Calculated properties

According to RPA@r2SCAN, ReV in R-3m has an energy per atom referenced to the Imma structure of 387.0 meV atom⁻¹.